Computed values

With LDA, we obtain for a neutral Al vacancy (site 2 of 10) in AgAl5 (space group P3m1) (48-atom cell) a mean density of states in a window of roughly ±0.4 eV centred on EF of 0.368 states/eV per atom. Calculations on gold-site zinc (Zn_Au) (4-fold site) in monoclinic barium gold germanide BaAu3Ge (space group C2/m) (1-in-18 replacement) with r2SCAN+rVV10 yield a mean density of states in a window of roughly ±0.4 eV centred on EF of 0.361 states/eV per atom. With WC, we obtain for tetragonal calcium silver fluoride CaAg5F8 (space group I-4) a mean density of states in a window of roughly ±0.4 eV centred on EF of 0.484 states/eV per atom. Calculations on rhombohedral Ti3Mn3Cr2 intermetallic (space group R-3m) with r2SCAN yield a mean density of states in a window of roughly ±0.4 eV centred on EF of 0.993 states/eV per atom. Calculations on nitrogen-site oxygen (O_N) in orthorhombic zirconium titanium nitride ZrTiN (space group Pmn21) (1-in-8 replacement) with r2SCAN yield a mean density of states in a window of roughly ±0.4 eV centred on EF of 0.485 states/eV per atom. Calculations on gold-site tungsten (W_Au) in cubic AuIn2 intermetallic (space group Fm-3m) (1-in-8 replacement) with HISS yield a mean density of states in a window of roughly ±0.4 eV centred on EF of 0.302 states/eV per atom. With r2SCAN, we obtain for a neutral carbon self-interstitial (C_i) in trigonal Ti3Ta3C4Si2 (space group P-3m1) (supercell size: 48 atoms) a mean density of states in a window of roughly ±0.4 eV centred on EF of 0.309 states/eV per atom. With PBEsol, we obtain for orthorhombic SrPtAgGa2 intermetallic (space group Cmme) a mean density of states in a window of roughly ±0.4 eV centred on EF of 0.521 states/eV per atom. With HSE06, we obtain for a neutral indium antisite on the zinc site (In_Zn) in cubic ZrCoZnIn intermetallic (space group F-43m) (supercell size: 32 atoms) a mean density of states in a window of roughly ±0.4 eV centred on EF of 0.202 states/eV per atom. With PBEsol, we obtain for iron-site rhenium (Re_Fe) in L12 Fe3Ge (with 8.33% rhenium) a mean density of states in a window of roughly ±0.4 eV centred on EF of 0.945 states/eV per atom, a spin polarisation near the Fermi level of -40.17 %, a total spin magnetic moment of the cell of 24.19 μ_B and a largest atomic spin magnetic moment of 2.312 μ_B. Calculations on a neutral copper antisite on the gallium site (Cu_Ga) (3-fold site) in trigonal La2Cu3Ga6 intermetallic (space group P31m) (supercell size: 33 atoms) with r2SCAN+SOC yield a mean density of states in a window of roughly ±0.4 eV centred on EF of 0.481 states/eV per atom. With r2SCAN, we obtain for platinum-site copper (Cu_Pt) in Cu3Au-type Pt3Sn (1-in-24 replacement) a mean density of states in a window of roughly ±0.4 eV centred on EF of 0.265 states/eV per atom. With LDA+SOC, we obtain for tetragonal ordered La2FeAl0.5Ga0.5C (space group I4/mmm) a mean density of states in a window of roughly ±0.4 eV centred on EF of 0.840 states/eV per atom, a largest atomic spin magnetic moment of 0.207 μ_B and a maximum absolute local orbital moment of 0.027 μ_B. Calculations on Au substituting for Pd (site 2 of 4) in NbPd9Al2 (space group P4/mmm) (1 in 36) with HSE06 (remark: doubtful) yield a mean density of states in a window of roughly ±0.4 eV centred on EF of 0.210 states/eV per atom. Calculations on Cd8La2LiZn (space group Pmm2) with PBEsol yield a mean density of states in a window of roughly ±0.4 eV centred on EF of 0.498 states/eV per atom. With HSE06, we obtain for a neutral gallium antisite on the zinc site (Ga_Zn) in monoclinic Mg6ZnGa intermetallic (space group C2/m) (supercell size: 32 atoms) a mean density of states in a window of roughly ±0.4 eV centred on EF of 0.346 states/eV per atom. With r2SCAN, we obtain for germanium-site platinum (Pt_Ge) in tetragonal hafnium germanide Hf2Ge (space group I4/mcm) (1-in-8 replacement) a mean density of states in a window of roughly ±0.4 eV centred on EF of 0.580 states/eV per atom. Calculations on scandium-site lutetium (Lu_Sc) (next to 8 Mg and 6 Sc) in tetragonal CaMg5Sc4 intermetallic (space group P4/mmm) (1-in-16 replacement) with LDA yield a mean density of states in a window of roughly ±0.4 eV centred on EF of 1.105 states/eV per atom. With PBEsol, we obtain for iron-site aluminum (Al_Fe) in tetragonal iron nickel boride Fe2NiB2 (space group P4/mbm) (1-in-16 replacement) a mean density of states in a window of roughly ±0.4 eV centred on EF of 0.773 states/eV per atom, a spin polarisation near the Fermi level of -15.94 %, a total spin magnetic moment of the cell of 23.31 μ_B and a largest atomic spin magnetic moment of 1.600 μ_B. Calculations on Mo with LDA yield a mean density of states in a window of roughly ±0.4 eV centred on EF of 0.668 states/eV per atom. With PBEsol, we obtain for molybdenum-site titanium (Ti_Mo) in orthorhombic molybdenum phosphide MoP2 (space group Cmc21) (1-in-12 replacement) a mean density of states in a window of roughly ±0.4 eV centred on EF of 0.227 states/eV per atom. Calculations on SrSbH (space group P1) with PBEsol yield a mean density of states in a window of roughly ±0.4 eV centred on EF of 0.125 states/eV per atom. Calculations on tetragonal Ca2MgPt4Sn3 intermetallic (space group P-4m2) with PBEsol yield a mean density of states in a window of roughly ±0.4 eV centred on EF of 0.518 states/eV per atom. With LDA, we obtain for hexagonal vanadium gallium carbide V2GaC (space group P63/mmc) a mean density of states in a window of roughly ±0.4 eV centred on EF of 0.585 states/eV per atom. With HSE06, we obtain for a neutral selenium vacancy (V_Se) (site 3 of 3) in monoclinic ordered PtSe1.5Te0.5 (space group P2/m) (supercell size: 24 atoms) a mean density of states in a window of roughly ±0.4 eV centred on EF of 0.238 states/eV per atom. Calculations on magnesium-site aluminum (Al_Mg) in tetragonal Mg2Pt intermetallic (space group I4/mcm) (1-in-16 replacement) with PBEsol yield a mean density of states in a window of roughly ±0.4 eV centred on EF of 0.327 states/eV per atom. With HSE06, we obtain for selenium-site phosphorus (P_Se) (site 2 of 2) in tetragonal La8GeSe7 (space group I4/mmm) (1-in-14 replacement) a mean density of states in a window of roughly ±0.4 eV centred on EF of 0.404 states/eV per atom. Calculations on a neutral palladium antisite on the silicon site (Pd_Si) in tetragonal platinum palladium silicide PtPdSi (space group P4/nmm) (supercell size: 24 atoms) with HSE06 yield a mean density of states in a window of roughly ±0.4 eV centred on EF of 0.280 states/eV per atom. Calculations on LaNiSiN (space group P4/nmm) with HSEsol yield a mean density of states in a window of roughly ±0.4 eV centred on EF of 0.334 states/eV per atom. Calculations on vanadium-site chromium (Cr_V) (site 2 of 3) in monoclinic V5Mn6Ga intermetallic (space group C2/m) (1-in-10 replacement) with r2SCAN+rVV10 (remark: doubtful) yield a mean density of states in a window of roughly ±0.4 eV centred on EF of 0.564 states/eV per atom, a spin polarisation near the Fermi level of 7.64 %, a total spin magnetic moment of the cell of 16.3 μ_B and a largest atomic spin magnetic moment of 3.139 μ_B. Calculations on niobium-site tantalum (Ta_Nb) in trigonal potassium zirconium niobium oxide K3ZrNb2O9 (space group P-3m1) (1-in-6 replacement) with BEEF-vdW yield a mean density of states in a window of roughly ±0.4 eV centred on EF of 0.410 states/eV per atom. With r2SCAN+rVV10, we obtain for manganese-site copper (Cu_Mn) in tetragonal MnFeCo2Ni4 intermetallic (space group P-4m2) (1-in-4 replacement) a mean density of states in a window of roughly ±0.4 eV centred on EF of 0.698 states/eV per atom, a spin polarisation near the Fermi level of -55.64 %, a total spin magnetic moment of the cell of 47.03 μ_B and a largest atomic spin magnetic moment of 3.536 μ_B.